DFT results

Compound	Symmetry	Case	Method	Remark	Result
interstitial metal atom, Ba, in organosilicate low-k dielectric (SiCOH) with [CH3]/[Si] = 2/3	-	charge +2, Fermi level at mid-gap, mean over cells' lowest sites	PBEsol on r2SCAN geometries	not checked against measurements; the glass is a bond-switching model	solution energy with bulk barium as the reference state -1.59 eV; formation energy with μ_Ba set to the energy of an isolated Ba atom -3.71 eV
tantalum carbide	Fm-3m, No. 225	chlorine interstitial, most stable site, Cl takes a site of C and pushes that atom out, Cl next to 6 C and 6 Ta, host C displaced off the lattice sites, Cl taken from Cl2 gas	r2SCAN+rVV10 on rescaled r2SCAN geometries	not checked against measurements; the small cell strains the interstitial, raising its energy	heat of solution without zero-point correction 8.01 eV; energy of solution corrected for zero-point vibrations using r2SCAN frequencies 8.05 eV
an extra La atom in amorphous Ga2O3	-	charge +1, Fermi level at mid-gap, mean over cells' lowest sites	r2SCAN+rVV10 on r2SCAN geometries	not checked against measurements; a learned potential made the glass	solution energy with bulk lanthanum as the reference state -6.03 eV; formation energy with μ_La set to the energy of an isolated La atom -10.24 eV
organosilicate glass (SiCOH) with CH3/Si = 2/3 (Si27C18O45H54 model)	-	one CO2 molecule, at one cell's lowest site, centred 2.65 Å from the nearest atom of the undisturbed glass, closest contact O to H 2.66 Å	rev-vdW-DF2 on r2SCAN+rVV10 geometries	not checked against measurements; the glass is a bond-switching model	E(host + dissolved gas) − E(host) − E(free gas) -0.33 eV
titanium aluminide	P4/mmm, No. 123	oxygen interstitial, most stable site, O next to 1 Al and 4 Ti, O taken from H2O with release of H2	PBEsol on rescaled r2SCAN geometries	not checked against measurements; run without spin, though r2SCAN would give the crystal moments	heat of solution without zero-point correction -1.09 eV; energy of solution corrected for zero-point vibrations using r2SCAN frequencies -1.31 eV
W2C	P-31m	Ru on C's site, the lowest of the inequivalent sites, rich limits set by the pure elements or spontaneous vacancies, ignoring other compounds	optB86b-vdW on r2SCAN geometries	not checked against measurements	solution energy of Ru under W-rich conditions, relative to bulk Ru 4.36 eV; solution energy of Ru under C-rich conditions, relative to bulk Ru 4.52 eV
hafnium diboride	P6/mmm, No. 191	ruthenium substituting for boron	PBEsol on r2SCAN geometries	not checked against measurements; may not be converged with the cell's size	dissolution energy of Ru with elemental bulk Ru and B as reference states 6.29 eV
OSG network (SiCOH) of composition Si30C10O55H30 with a third as many CH3 groups as silicon atoms	-	one CO molecule, at one cell's lowest site, centred 2.58 Å from the nearest atom of the undisturbed glass, closest contact C to H 2.69 Å	r2SCAN on r2SCAN+rVV10 geometries	not checked against measurements; the glass is a bond-switching model	E(host + dissolved gas) − E(host) − E(free gas) -0.05 eV
scandium trialuminide	Pm-3m, No. 221	phosphorus interstitial, most stable site, P next to 5 Al and 4 Sc, host Al displaced off the lattice sites, P taken from PH3 with release of H2	r2SCAN meta-GGA	not checked against measurements	heat of solution without zero-point correction 1.90 eV; dissolution energy including zero-point vibrational energy 1.71 eV
phosphorus-doped oxide (PSG) with 1 P per 8 Si (Si32P4O74 cell)	-	one CO2 molecule, at one cell's lowest site, centred 2.78 Å from the nearest atom of the undisturbed glass, closest contact C to O 2.82 Å	rev-vdW-DF2 on r2SCAN+rVV10 geometries	not checked against measurements; the glass is a bond-switching model	E(host + dissolved gas) − E(host) − E(free gas) -0.41 eV
zirconium nitride	Fm-3m, No. 225	manganese substituting for zirconium	r2SCAN meta-GGA	not checked against measurements	dissolution energy of Mn with elemental bulk Mn and Zr as reference states 2.52 eV
purple plague	Fm-3m, No. 225	fluorine interstitial, most stable site, F taken from F2 gas	r2SCAN+rVV10 on rescaled r2SCAN geometries	not checked against measurements	heat of solution without zero-point correction -2.02 eV; energy of solution corrected for zero-point vibrations using r2SCAN frequencies -2.00 eV
TiAlN2	I41/amd	O trapped at a vacancy of Al, O next to 2 Al and 3 Ti and 1 N, host N displaced off the lattice sites, including the vacancy's formation, O taken from H2O with release of H2, removed Al referred to the pure element	PBEsol on rescaled r2SCAN geometries	not checked against measurements; a site further from the vacancy may bind it more	heat of solution without zero-point correction 4.81 eV; energy of solution corrected for zero-point vibrations using r2SCAN frequencies 4.61 eV
Nb interstitial in a-TiN	-	relaxed from the largest voids, mean over sites	RPBE on r2SCAN geometries	not checked against measurements; a learned potential made the glass; the glass settled further at some sites	solution energy with bulk niobium as the reference state -0.04 eV
single interstitial Ru atom in a-SiBCN:H with 8% H	-	charge 0, mean over cells' lowest sites	DD-PBE0 on r2SCAN geometries	not checked against measurements; the glass is a bond-switching model; the guest binds to a flaw of the glass in some cells; the glass settled further in some cells	formation energy with μ_Ru set to the energy of an isolated Ru atom -4.79 eV
amorphous SiO2 (densified)	-	one He atom, at one cell's lowest site, centred 3.01 Å from the nearest atom of the undisturbed glass, closest contact He to O 3.01 Å	PBE0-D3(BJ) on r2SCAN+rVV10 geometries	not checked against measurements; the glass is a bond-switching model	E(host + dissolved gas) − E(host) − E(free gas) -0.05 eV
amorphous Si4O5N2 network	-	one CO molecule, at one cell's lowest site, centred 2.69 Å from the nearest atom of the undisturbed glass, closest contact C to O 2.78 Å	rev-vdW-DF2 on r2SCAN+rVV10 geometries	not checked against measurements; a learned potential made the glass; for the intact gas, which may also react with the glass	E(host + dissolved gas) − E(host) − E(free gas) -0.05 eV
Na interstitial in a-Si2N2O	-	charge +1, Fermi level at mid-gap, mean over cells' lowest sites	DD-PBE0 on r2SCAN geometries	not checked against measurements; a learned potential made the glass; the guest binds to a flaw of the glass in some cells	formation energy with μ_Na set to the energy of an isolated Na atom -2.44 eV
hafnium	P6_3/mmc, No. 194	one oxygen atom captured by a single vacancy, O next to 5 Hf, including the vacancy's formation, O taken from O2 gas	r2SCAN+rVV10 on rescaled r2SCAN geometries	not checked against measurements; a site further from the vacancy may bind it more	heat of solution without zero-point correction -3.55 eV; energy of solution corrected for zero-point vibrations using r2SCAN frequencies -3.52 eV
Mg interstitial in a-W2C	-	relaxed from the largest voids, mean over sites	r2SCAN meta-GGA	not checked against measurements; a learned potential made the glass	solution energy with bulk magnesium as the reference state 0.81 eV
Ru2Al3	I4/mmm, No. 139	F bound to the Al vacancy, the lowest of the inequivalent Al sites, F next to 4 Al and 1 Ru, including the vacancy's formation, F taken from F2 gas, removed Al referred to the pure element	r2SCAN meta-GGA	not checked against measurements	heat of solution without zero-point correction 1.26 eV; dissolution energy including zero-point vibrational energy 1.26 eV
Co	Fm-3m	N trapped at a vacancy, ferromagnetic, N next to 5 Co, including the vacancy's formation, N taken from N2 gas	PBEsol on rescaled RPBE geometries	not checked against measurements	heat of solution without zero-point correction 1.30 eV; energy of solution E_sol corrected for zero-point vibrations using RPBE frequencies 1.33 eV
hydrogenated amorphous silicon carbon nitride (SiCN:H) with 39 at.% H (model composition Si36N22C28H54)	-	one Kr atom, at one cell's lowest site, centred 2.97 Å from the nearest atom of the undisturbed glass, closest contact Kr to H 2.97 Å	r2SCAN+rVV10	not checked against measurements; the glass is a bond-switching model	E(host + dissolved gas) − E(host) − E(free gas) -0.33 eV; vibrational zero-point contribution to the solution energy E_sol 0.01 eV
Re	P63/mmc	W on Re's site	optB86b-vdW on r2SCAN geometries	not checked against measurements	impurity formation energy of W with μ_W = E_bulk(W) 0.49 eV